| crystal | symmetry | system | theory | remark | result |
|---|---|---|---|---|---|
| AlGa3Mg2O8 | R3m | (0001) plane strained biaxially by -0.75% | DFT-PBEsol | - | strain-induced change in total energy 1.370 meV per atom; average in-plane normal stress (+ tensile, − compressive) -2.922 GPa |
| Sn2SiGe5 | Cm | (001) plane strained biaxially by +3% | DFT-HSE06 | - | strain-induced change in total energy 19.95 meV per atom; average in-plane normal stress (+ tensile, − compressive) 3.669 GPa |
| Sn2LiI5 | C2 | [100] axis strained uniaxially by +2% | mBEEF | doubtful: the cell may not be fully relaxed | strain-induced change in total energy 0.191 meV per atom |
| chalcopyrite copper thiogallate | I-42d | (001) plane strained biaxially by -0.75% | DFT-PBEsol | - | strain-induced change in total energy 0.675 meV per atom; average in-plane normal stress (+ tensile, − compressive) -0.793 GPa |
| ZnIrBa2N | P4/mmm | [110] axis strained uniaxially by -1% | MACE-MPA-0 (machine-learned potential) | - | strain-induced change in total energy 0.147 meV per atom; axial stress under uniaxial loading (tensile positive) -0.174 GPa |
| K4FrBr5 | Immm | [010] axis strained uniaxially by +1.2% | DFT-r2SCAN | - | strain-induced change in total energy 0.546 meV per atom; axial stress under uniaxial loading (tensile positive) 0.358 GPa |
| kesterite copper zinc tin selenide | I-4 | (100) plane strained biaxially by +1% | DFT-PBEsol | - | strain-induced change in total energy 0.958 meV per atom; average in-plane normal stress (+ tensile, − compressive) 0.680 GPa |
| Al4InSb5 | I-4m2 | (001) plane strained biaxially by -0.8% | DFT (LDA) | - | strain-induced change in total energy 0.985 meV per atom; average in-plane normal stress (+ tensile, − compressive) -0.681 GPa |
| cooperite (platinous sulfide) | - | +0.75% [001]/[100] shear strain | PET-OMat-S (machine-learned potential) | - | strain-induced change in total energy 0.129 meV per atom; shear stress σs 0.262 GPa |
| VCu2RbS4 | Ama2 | +4.5% [100]/[010] shear strain | DFT-PBEsol | - | strain-induced change in total energy 0.675 meV per atom; shear stress σs 0.227 GPa |
| Sn4Cu3 | C2/m | +3.38% [100]/[010] shear strain | PET-OMat-S (machine-learned potential) | - | strain-induced change in total energy 1.447 meV per atom; shear stress σs 0.663 GPa |
| ZnHg2Cd2Se5 | Cm | (001) plane strained biaxially by +1.5% | PET-OMAD-S (machine-learned potential) | - | strain-induced change in total energy 2.202 meV per atom; average in-plane normal stress (+ tensile, − compressive) 0.864 GPa |
| HgBe3Te4 | P-43m | (110) biaxial strain, ε∥ = +3%, ε⊥ = 0 | DFT (LDA) | - | strain-induced change in total energy 18.02 meV per atom; average in-plane normal stress (+ tensile, − compressive) 3.728 GPa |
| Hf3S3SeTe2 | P31m | +1.12% shear strain between [11-20] and [0001] | rVV10 | - | strain-induced change in total energy 0.096 meV per atom; shear stress σs 0.103 GPa |
| TlKSeS | Ima2 | [010] axis strained uniaxially by +0.75% | MS-PBEl | - | strain-induced change in total energy 0.094 meV per atom; axial stress under uniaxial loading (tensile positive) 0.183 GPa |
| Si3GeTe4I4 | P1 | (010) biaxial strain, ε∥ = -2.25%, ε⊥ = 0 | rVV10 | - | strain-induced change in total energy 5.513 meV per atom; average in-plane normal stress (+ tensile, − compressive) -1.194 GPa |
| AgPd2Sr2 | Immm | +2.25% [010]/[100] shear strain | MACE-MPA-0 (machine-learned potential) | - | strain-induced change in total energy 1.166 meV per atom; shear stress σs 0.662 GPa |
| Cr2Co | Fd-3m | -0.5% biaxial strain in the (111) plane | MEAM (force field) | - | strain-induced change in total energy 1.435 meV per atom; average in-plane normal stress (+ tensile, − compressive) -3.620 GPa |
| Al2Pd | Fm-3m | +2.25% [110]/[001] shear strain | EAM (force field) | - | strain-induced change in total energy -1.265 meV per atom; shear stress σs -0.961 GPa |
| MgZnO2 | P-4m2 | +2% biaxial strain in the (001) plane, other dimensions held | vdW-DF-C09 | - | strain-induced change in total energy 7.787 meV per atom; average in-plane normal stress (+ tensile, − compressive) 5.064 GPa |
| normal spinel magnesium aluminium oxide | - | [111] axis strained uniaxially by -3% | DFT-PBEsol | - | strain-induced change in total energy 9.606 meV per atom; axial stress under uniaxial loading (tensile positive) -10.46 GPa |
| 15R-zinc monosulfide | - | (0001) plane strained biaxially by +0.8% | PET-OMAD-S (machine-learned potential) | - | strain-induced change in total energy 1.161 meV per atom; average in-plane normal stress (+ tensile, − compressive) 1.188 GPa |
| SiGe | P-3m1 | (0001) plane strained biaxially by -0.75% | Tersoff (force field) | - | strain-induced change in total energy 1.513 meV per atom; average in-plane normal stress (+ tensile, − compressive) -1.535 GPa |
| TiHf2S6 | P-3m1 | (0001) plane strained biaxially by -2% | r²SCAN+D3(BJ) | - | strain-induced change in total energy 9.881 meV per atom; average in-plane normal stress (+ tensile, − compressive) -3.837 GPa |